DFT results

Na4CoO3 [Cc]; r2SCAN+U; electron effective mass: 0.59 m0
MnPbLi2F6 [R3, #146]; r2SCAN+U; mean atoms-in-molecules (AIM) basin volume for Li: 2.9 Å3; mean atoms-in-molecules (AIM) basin volume for Pb: 19.7 Å3; mean atoms-in-molecules (AIM) basin volume for Mn: 10.8 Å3; mean atoms-in-molecules (AIM) basin volume for F: 13.6 Å3